monoclinic BeCd₂MgS₄ [Pm]
functional: r²SCAN
orientationally averaged effective hole mass (harmonic average): 0.618 m0